{"formula": "the reaction NH3* → NH2* + H* on Ru(0001) precovered with 1.3 hfac per nm²", "case": "1.59 nm² cell, hfac: hexafluoroacetylacetonate", "xc": "harmonic transition-state theory on r2SCAN+rVV10//rev-vdW-DF2", "remark": "the same calculation in rev-vdW-DF2 missed its lab check on clean surfaces' barriers", "log10 of the forward rate constant in s⁻¹ at 200 °C": -1.6, "log10 of the forward rate constant in s⁻¹ at 300 °C": 1.1, "log10 of the forward rate constant in s⁻¹ at 400 °C": 3.0, "log10 of the reverse rate constant in s⁻¹ at 300 °C, per site at unit coverages": 1.4}
{"formula": "reaction Hf(N(CH3)2)2Cp(NH)* → Hf(N(CH3)2)2CpN* + H* on Hf/N-terminated HfN(100)", "xc": "harmonic transition-state theory on RPBE//rev-vdW-DF2", "log10 of the forward rate constant in s⁻¹ at 200 °C": -7.1, "log10 of the forward rate constant in s⁻¹ at 300 °C": -3.6, "log10 of the forward rate constant in s⁻¹ at 400 °C": -1.0, "log10 of the reverse rate constant in s⁻¹ at 300 °C, per site at unit coverages": -3.3}
{"formula": "the reaction MoCp2Cl2* + H* → MoCpCl2* + CpH* on Mo(110) precovered with 11.4 H per nm²", "case": "1.75 nm² cell", "xc": "harmonic transition-state theory on RPBE//rev-vdW-DF2", "remark": "an adsorbed state may be short-lived; only an estimate, as no saddle converged; may be too fast, as any rise to the separated fragments isn't counted", "log10 k_fwd (s⁻¹ per site, unit coverages) at 200 °C": 0.3, "log10 k_fwd (s⁻¹ per site, unit coverages) at 300 °C": 2.7, "log10 k_fwd (s⁻¹ per site, unit coverages) at 400 °C": 4.5}
{"formula": "the reaction RhCl(CO)2* → RhCl(CO)* + CO* on Rh(211) precovered with 11.2 H per nm²", "case": "1.07 nm² cell", "xc": "harmonic transition-state theory on RPBE//rev-vdW-DF2", "remark": "the barrier may be too high, as the path starts above the reactants' lowest state; may be too fast, as any rise to the separated fragments isn't counted", "log10 of the forward rate constant in s⁻¹ at 200 °C": 9.2, "log10 of the forward rate constant in s⁻¹ at 300 °C": 9.8, "log10 of the forward rate constant in s⁻¹ at 400 °C": 10.3}
{"formula": "the reaction CHOH* → CH* + OH* on Ir(100)", "xc": "harmonic transition-state theory on rev-vdW-DF2", "remark": "this method missed its lab check on barriers", "log10 of the forward rate constant in s⁻¹ at 200 °C": 8.1, "log10 of the forward rate constant in s⁻¹ at 300 °C": 8.8, "log10 of the forward rate constant in s⁻¹ at 400 °C": 9.4, "log10 of the reverse rate constant in s⁻¹ at 300 °C, per site at unit coverages": 1.3}
{"formula": "AlI3–I bond-breaking step AlI4* → AlI3* + I* on Al-terminated D023-ZrAl3(110)", "xc": "harmonic transition-state theory on RPBE//rev-vdW-DF2", "remark": "no saddle, as the path falls straight to the products", "log10 of the forward rate constant in s⁻¹ at 200 °C": 8.5, "log10 of the forward rate constant in s⁻¹ at 300 °C": 9.2, "log10 of the forward rate constant in s⁻¹ at 400 °C": 9.7, "log10 of the reverse rate constant in s⁻¹ at 300 °C, per site at unit coverages": -1.0}
{"formula": "reaction Ti(N(CH3)2)2Cl2* → Ti(N(CH3)2)Cl2* + N(CH3)2* on Si-terminated C54-TiSi2(111) precovered with 5.1 I per nm²", "case": "1.36 nm² surface supercell", "xc": "harmonic transition-state theory on RPBE//rev-vdW-DF2", "remark": "the surface itself rearranges; only an estimate, as no saddle converged; may be too fast, as any rise to the separated fragments isn't counted; the reactant is unbound in this method, so this means little", "log10 of the forward rate constant in s⁻¹ at 200 °C": -6.1, "log10 of the forward rate constant in s⁻¹ at 300 °C": -3.1, "log10 of the forward rate constant in s⁻¹ at 400 °C": -1.0}
{"formula": "reaction AlH(Cp)* → AlH* + (Cp)* on Al/Ru-terminated RuAl(110)", "xc": "harmonic transition-state theory on rev-vdW-DF2", "remark": "this method missed its lab check on barriers; an adsorbate's ring lies on the surface, and has nearly left its metal", "log10 of the forward rate constant in s⁻¹ at 200 °C": 9.2, "log10 of the forward rate constant in s⁻¹ at 300 °C": 10.1, "log10 of the forward rate constant in s⁻¹ at 400 °C": 10.7}
{"formula": "reaction CH2NCCH* → CHCN* + CH2* on Al/Cu-terminated θ-CuAl2(101)", "xc": "harmonic transition-state theory on optB88-vdW//rev-vdW-DF2", "remark": "the same calculation in rev-vdW-DF2 missed its lab check on barriers", "log10 of the forward rate constant in s⁻¹ at 200 °C": 2.7, "log10 of the forward rate constant in s⁻¹ at 300 °C": 4.6, "log10 of the forward rate constant in s⁻¹ at 400 °C": 6.0, "log10 of the reverse rate constant in s⁻¹ at 300 °C, per site at unit coverages": -1.3, "log10 of the fraction of gas-phase collisions with the surface that lead to reaction at 300 °C": 0.0}
{"formula": "loss of one F atom from adsorbed PF3 to the surface, forming PF2* and F*, on Al-terminated NiAl(100)", "xc": "harmonic transition-state theory on optB88-vdW//rev-vdW-DF2", "remark": "the same calculation in rev-vdW-DF2 missed its lab check on barriers; further bonds break past the saddle", "log10 of the forward rate constant in s⁻¹ at 200 °C": 12.6, "log10 of the forward rate constant in s⁻¹ at 300 °C": 12.7, "log10 of the forward rate constant in s⁻¹ at 400 °C": 12.8, "log10 of the fraction of gas-phase collisions with the surface that lead to reaction at 300 °C": 0.0}
{"formula": "reaction Al(CH3CH(CH2)CH3)2(EtCp)* → Al(CH3CH(CH2)CH3)2* + (EtCp)* on Al-terminated Ni2Al3(10-11)", "xc": "harmonic transition-state theory on RPBE//rev-vdW-DF2", "remark": "an adsorbate's ring lies on the surface, and has nearly left its metal", "log10 of the forward rate constant in s⁻¹ at 200 °C": 13.0, "log10 of the forward rate constant in s⁻¹ at 300 °C": 13.0, "log10 of the forward rate constant in s⁻¹ at 400 °C": 13.0}